DFT results

| formula | space group | case | method | remark | result |
|---|---|---|---|---|---|
| Mo(110)-(2×1) with 0.5 ML of O in threefold hollow sites | - | Cl atom (in Cl3MoO; bonded to Mo, and to Mo of the surface; one of 2 alike) of reacted MoOCl4 (split into Cl3MoO (on Mo and O) and Cl (on Mo)), coverage 0.89 per nm² | r2SCAN ΔSCF on r2SCAN+rVV10 geometries | not checked against measurements; other products may be lower | core-level Cl 2p3/2 binding-energy shift (relative to Cl bonded to Mo in gaseous MoOCl4, after adding the adsorbate-free surface's work function) -2.13 eV; initial-state part of the Cl 2p3/2 shift (relative to Cl bonded to Mo in gaseous MoOCl4, after adding the adsorbate-free surface's work function) 0.15 eV; final-state (screening) part of the Cl 2p3/2 shift (relative to Cl bonded to Mo in gaseous MoOCl4, after adding the adsorbate-free surface's work function) -2.28 eV |
| substitutional Y on the Zr site with a paired O vacancy at the 180° domain boundary on the (010) plane in polar Pca2₁ ZrO2 | - | with the tetragonal pattern kept and the polar layers in register, charge +1, defect at (0, 0, 0) and (-0.25, -0.25, 0.25) of the non-polar parent's cell, 3-fold O site, one defect per 54 Å² of wall, wall moving with oxygen staying in its cation tetrahedron | r2SCAN+rVV10 | not checked against measurements; the wall slides freely from some places; only estimated from the clean wall's barrier; uncorrected for its images' field, which can attract the wall | highest overall climb for the wall to pass the defect (easier direction) 1.175 eV; highest overall climb for the wall to pass the defect (harder direction) 1.208 eV |
| 4H-SiC | - | Co_{Si}, on the hexagonal site of Si, net spin 1 μB at charge 0 and 2 μB at charge -1, in a metastable form at charge -1 | HSE06 + one-dimensional multiphonon theory | from an extrapolated curve; other routes probably dominate; such values missed their lab check badly, and real capture can be far faster | direct multiphonon capture cross-section at 300 K (electron capture at charge 0) 6.7e-24 cm²; direct multiphonon capture cross-section at 150 K (electron capture at charge 0) 3.6e-24 cm²; direct multiphonon capture cross-section at 450 K (electron capture at charge 0) 2.3e-23 cm²; direct multiphonon capture coefficient at 300 K (electron capture at charge 0) 1.3e-16 cm³/s; activation energy of the capture cross-section near 300 K (electron capture at charge 0) 0.06 eV; direct multiphonon capture cross-section at 300 K (hole capture at charge -1) 6.1e-18 cm² |
| Rh | #225 | in biaxial tension in (111), equal strains in the plane, free along its normal | DFT (PBEsol) | - | mean in-plane true stress (at 0.8% biaxial strain) 4.98 GPa; mean in-plane true stress (at 2% biaxial strain) 11.5 GPa; mean in-plane true stress (at 4% biaxial strain) 20.3 GPa; mean in-plane true stress (at 6% biaxial strain) 26.8 GPa; mean in-plane true stress (at 8% biaxial strain) 31.3 GPa |
| amorphous In-Ga-Zn oxide (In:Ga:Zn = 1:2:1) | - | Ga atom (bonded to 4 O and 1 H; to 5 O without the defect; 1.98 Å from the defect) at an O vacancy holding one H (charge -1; as H on metal; the missing O was bonded to 3 Ga; nearest metals Ga at 1.4 Å, Zn at 2.0 Å, Ga at 2.3 Å, Zn at 3.0 Å and Ga at 3.2 Å) | HSE06 on r2SCAN geometries | such values missed their lab check; a learned potential made the glass; metals trap two of the electrons, and in HSE06 such forms are almost never as stable as charge +1 | quadrupole coupling C_Q of ⁷¹Ga -21.4 MHz |
| bare NiSi(010), in the setting Pnma, whose b is the shortest axis | - | O atom (in O3Ru; bonded to Ru, and to Si and Ni of the surface) of reacted RuO4 (split into O3Ru (on Ni and Si) and O (on Si)), coverage 0.89 per nm² | RPBE ΔSCF on r2SCAN+rVV10 geometries | its lab check passed, but had no case like this; the thin slab distorts; the surface is metastable, as it has a lower form; other products may be lower | core-level O 1s binding energy (from the Fermi level, calibrated to one measured line) 530.33 eV |
| amorphous 4:1:1 indium-gallium-zinc oxide | - | O atom (neighbours Ga at 1.91 Å (which has 4 O), Zn at 2.04 Å (4 O), In at 2.14 Å (5 O), In at 2.21 Å (6 O); 3.8 Å from the defect) at an O vacancy (charge +2; the missing O was bonded to 2 In, 1 Ga and 1 Zn; nearest metals Ga at 2.3 Å, In at 2.3 Å, In at 2.5 Å, Zn at 2.7 Å and In at 3.6 Å) | DFT (r2SCAN) | not checked against measurements; a learned potential made the glass; includes a lasting rearrangement of the glass; without the cell's charged background, about 0.2 eV higher per unit of positive charge; with the core hole its sign may differ | initial-state O 1s binding-energy shift (relative to its element's mean in the defect-free film) 0.70 eV; initial-state O 1s binding-energy shift (relative to the same atom without the defect) 0.68 eV |
| reaction SiH2N(C(CH3)(NCH3))(CH3)* → SiHN(C(CH3)(NCH3))(CH3)* + H* on Sc/Si-terminated ScSi(010) (axes c < a < b) | - | - | optB88-vdW//rev-vdW-DF2 | not checked against measurements; the program warned about an electronic state | reaction energy (each species adsorbed separately) -0.23 eV |
| isolated Al2O3(001) slab of 6 cation layers built from the θ phase (C2/m) | - | indexed on a 11.8 × 2.9 × 5.6 Å cell, 2×1 cell, with 3 H2O taken up on each face per 34 Å² cell | r2SCAN+rVV10 | not checked against measurements; some molecules are loosely bound and turn easily; sensitive to the arrangement of H | mean bond length of OH bound to 2 cations (at the face with the lower vacuum level) 1.85 Å; mean Bader charge of OH bound to 2 cations (at the face with the lower vacuum level) -0.85 e; mean Bader charge of H2O bound to no cations (at the face with the lower vacuum level) 0.00 e |
| a-SiO2 (4.1 OH/nm²) | - | reaction O-H* + Ir(acac)3 → O-Ir(acac)2* + Hacac (Ir(acac)3 = tris(acetylacetonato)iridium) at a full inhibitor layer of (dimethylamino)trimethylsilane (bound by SiMe3(NMe2) + H* → SiC3H9* + C2H7N; 2.8 per nm²), 1.45 nm² cell, gas at 10 Pa | transition-state theory on optB88-vdW//r2SCAN+rVV10 | not checked against measurements; from a constrained structure, not a true saddle; one patch of a glass that a learned potential made; the slab has a lower form; with estimated vibrations | log10 of the reaction probability per collision (250 °C) -43.4 |
| gas-phase protolysis InCp + HCOOH → In(HCOO) + CpH | - | - | ωB97M-V//ωB97X-D3(BJ) | this method missed its lab check on activation energies | activation enthalpy at 298 K (from separated reactants, singlet path) 51.2 kJ/mol |
| peroxide center from intrinsic hole trapping (q = +2) in amorphous indium-gallium-zinc oxide with a metal atom ratio of 3:1:1 | - | - | HISS | a learned potential made the glass; not checked against measurements, and a related check on crystals missed | standard deviation over sites at the top of the valence band of the transition level (+2/0) 0.18 eV; standard deviation over sites at the top of the valence band of the transition level above valence band (+2/0) 0.15 eV |
| amorphous In-Ga oxide (In:Ga = 3:1) | - | Ga atom (bonded to 4 O; 3.39 Å from the defect) at an O vacancy holding one H (charge +1; as H on metal; the missing O was bonded to 3 In and 1 Ga; nearest metals Ga at 1.7 Å, In at 2.2 Å, In at 2.5 Å, Ga at 3.3 Å and In at 3.4 Å) | LAK on r2SCAN geometries | such values missed their lab check; a learned potential made the glass | quadrupole coupling C_Q of ⁷¹Ga 20.8 MHz |
| substitutional F at the O site in a-InGaZnO with In:Ga:Zn = 2:3:1 | - | at an O site originally bonded to Ga at 1.86 Å, In at 2.05 Å, Ga at 2.23 Å | HSE06 (relaxed in HSE06) | a learned potential made the glass; not checked against measurements; one site in one model; may include the glass's own relaxation | transition level below conduction band (+1/-1) -0.07 eV |
| iridium (111) surface with adsorbed Al(CH3) | - | 1.03 nm² cell | optB88-vdW//rev-vdW-DF2 | not checked against measurements; at best metastable in rev-vdW-DF2; a forced packing, past saturation | mean formation energy per adsorbate (12.6 per nm², against Al(s), CH4(g) and H2(g)) -0.25 eV |
| hexagonal GaN | - | Ni_{i}, charge +1, spin 1/2, about Cs symmetry, nucleus: Ga with 4 N at 1.94 to 1.95 Å, 3.92 Å from the atom with the most spin, mean of 2 alike | DD-PBE0 on HSE06 geometries | the isotropic part lacks core polarization | isotropic ⁶⁹Ga hyperfine coupling a 57.2 MHz; axial ⁶⁹Ga hyperfine coupling b (A∥ = a + 2b) 4.63 MHz |
| Pca2_1 HfO2:(Y,Si) with 6.25% Y and 3.12% Si on the cation sublattice and 1.56% charge-compensating V_O on the O sublattice | - | stress-free, one quasi-random Hf29Y2SiO63 cell | r2SCAN+rVV10 | - | volume per cation site 33.43 Å³; mean polar displacement of the anions from their fluorite sites 0.253 Å |
| non-crystalline In-Zn oxide of metal composition In:Zn = 5:1 | - | In atom (bonded to 4 O and 1 H; to 5 O without the defect; 1.97 Å from the defect) at an O vacancy holding two H (charge +2; as one H on metal and a hydroxyl; the missing O was bonded to 3 In; nearest metals In at 2.1 Å, In at 2.1 Å, In at 2.3 Å, In at 3.4 Å and In at 3.6 Å) | DFT (r2SCAN) | not checked against measurements; a learned potential made the glass; includes a lasting rearrangement of the glass; without the cell's charged background, about 0.2 eV higher per unit of positive charge; with the core hole its sign may differ | initial-state In 1s binding-energy shift (relative to its element's mean in the defect-free film) 0.59 eV; initial-state In 1s binding-energy shift (relative to the same atom without the defect) 0.57 eV |
| an N vacancy near the interface of pseudomorphic Al0.25Ga0.75N on GaN(0001) | - | 1.0 Å into the Al0.25Ga0.75N from interface 1, the Ga face, (0001), of GaN against Al0.25Ga0.75N, at a site bonded to 4 Ga | DFT (r2SCAN) | one site in one model; one charge is only metastable; the same calculation in HSE06 missed its lab check | transition level above valence band of GaN (+3/+2) -0.06 eV; transition level above valence band of GaN (+3/+1) -0.08 eV; transition level above valence band of GaN (+2/+1) -0.09 eV; transition level above valence band of GaN (+1/0) 2.47 eV; transition level above valence band of GaN (0/-1) 2.63 eV |
| gas-phase dissociative ionization e⁻ + SnCl2(OMe2) → SnCl2⁺ + Me2O + 2 e⁻ | - | - | r2SCAN-D4//ωB97X-D3(BJ) | not checked against measurements | thermochemical threshold energy at 0 K 10.56 eV |
| freestanding (011)-oriented Hf0.5Zr0.5O2 thin film 8 cation layers thick, cut from the ferroelectric orthorhombic Pca2_1 phase | - | polar axis c, Hf and Zr in alternate planes, with 1 × (3 O replaced by 2 N) on each face per 37 Å² cell | one-shot HSE06 on r2SCAN+rVV10 orbitals and geometries | this method missed its lab check; the k-mesh can miss a band edge | ionisation energy (from the bulk band edge, polarization's positive face) 7.17 eV; ionisation energy (from the bulk band edge, polarization's negative face) 7.75 eV |
| the gas-phase reaction Al(OEt)3 + H2S → Al(OEt)2(SH) + EtOH | - | - | PBE0-D3(BJ) | not checked against measurements | reaction enthalpy at 298 K 15.4 kJ/mol; reaction entropy at 298 K and 1 bar 30 J/(mol K) |
| O-site N in amorphous In-Ga mixed oxide ([In]:[Ga] = 2:1) | - | at an O site originally bonded to Ga at 1.90 Å, In at 2.03 Å, In at 2.18 Å | DFT (r2SCAN) | a learned potential made the glass; not checked against measurements, and a related check on crystals missed; a single hole may be bound too weakly; one site in one model | effective correlation energy U 0.24 eV |
| the reaction Mo((CH3)3CN)(NH)* → Mo((CH3)3CN)N* + H* on Mo/N-terminated β-Mo2N(001) | - | - | harmonic transition-state theory on optB88-vdW//rev-vdW-DF2 | the same calculation in rev-vdW-DF2 missed its lab check on barriers; the program warned about an electronic state | log10 of the forward rate constant in s⁻¹ (200 °C) -1.5; log10 of the forward rate constant in s⁻¹ (300 °C) 1.0; log10 of the forward rate constant in s⁻¹ (400 °C) 2.8; log10 of the backward rate constant in s⁻¹ (300 °C, per site at unit coverages) 4.2 |
| c-BAs | - | Sb_{B}, charge +2 | HSE06 (partly with r2SCAN force constants) + T-matrix | not checked against measurements; from a small supercell, whose images affect the defect strongly | resonant phonon-scattering frequency 3.1 THz |
| ferroelectric o-phase (Pca21) Hf0.5Zr0.5O2 (001) layer between two grounded Ti-terminated TiN (111) contacts | - | 8 cation planes thick, ordered alloy, rock-salt TiN strained to fit the film, abrupt single-domain model, polarization counted from cubic fluorite, with 1/6 O added for each outermost cation at its top interface, at the bottom electrode | r2SCAN+rVV10 | this method missed its lab check; sensitive to spin; includes any change in the interface's bonding | change in the electron barrier on polarization switching (pointing away from the electrode minus toward it) 0.35 eV; change in the electron barrier on polarization switching (pointing away from the electrode minus toward it, scaled to a thick film) 0.38 eV; effective screening length 0.030 Å |
| W native oxide, modeled as a-WO3 with 4.1 OH/nm² | - | reaction AcOH → OAc* + H* (by O-H scission; AcOH = acetic acid), 1.46 nm² cell, gas at 10 Pa | transition-state theory on rev-vdW-DF2//r2SCAN+rVV10 | this method missed its lab check on sticking probabilities; a higher saddle may lie on the way; an unconfirmed saddle; one patch of a glass that a learned potential made; the product can fall back, so it assumes a further step that takes 1 s; with estimated vibrations | log10 of the net rate per site in s⁻¹, ignoring competing reactions (150 °C) -4.9; log10 of the net rate per site in s⁻¹, ignoring competing reactions (250 °C) -6.4; log10 of the net rate per site in s⁻¹, ignoring competing reactions (350 °C) -7.4; log10 of the net rate per site in s⁻¹, ignoring competing reactions (450 °C) -8.1 |
| Ru | #194 | isolated 1.41 nm thick (10-10) slab, 12 atomic layers, both faces Ru-terminated and cut 0.78 Å above the next layer | PBEsol on rescaled r2SCAN geometries | not checked against measurements | excess energy over the bulk crystal (0 K) 0.409 eV/atom; excess energy per nominal surface area (0 K) 3.44 J/m² |
| Al(C2H5)2 on Al/Rh-terminated RhAl(110) | - | - | optB88-vdW//rev-vdW-DF2 | the same calculation in rev-vdW-DF2 missed its lab check | formation energy (against Al(s), CH4(g) and H2(g)) 1.16 eV |
| cobalt (0001) substrate carrying an adsorbed layer of atomic aluminum | - | 0.85 nm² cell | rev-vdW-DF2 | not checked against measurements | mean formation energy per adsorbate (1.2 per nm², against Al(s)) -0.34 eV; mean formation energy per adsorbate (9.4 per nm², against Al(s)) -0.75 eV; mean formation energy per adsorbate (11.8 per nm², against Al(s)) -0.74 eV; mean formation energy per adsorbate (14.1 per nm², against Al(s)) -0.73 eV; mean formation energy per adsorbate (15.3 per nm², against Al(s)) -0.69 eV; mean formation energy per adsorbate (18.8 per nm², against Al(s)) -0.33 eV |
| anion fragmentation (Zn(OAc)2⁻ → Zn(OAc) + OAc⁻, gas phase) | - | - | ωB97M-V//ωB97X-D3(BJ) | not checked against measurements | dissociation energy at 0 K 1.71 eV |
| fluorinated monoclinic HfO2(001), with 7.6 bridging F per nm² | - | recoil ejection of HfF from the surface, kick along the outward normal to the group HfF as a whole with ligands that it shared with its neighbours, which has 4 Hf-O, 1 Hf-F and 1 F-Hf bonds to the surface and whose Hf lies 1.13 Å below the highest atom, 1.06 nm² cell at 0 K, one trajectory after a recoil of 14.26 eV | r2SCAN molecular dynamics | may be off, as the trajectory didn't conserve energy well | gain in potential energy (at 184.87 fs) 9.96 eV; gain in potential energy (at 247.78 fs) 10.41 eV |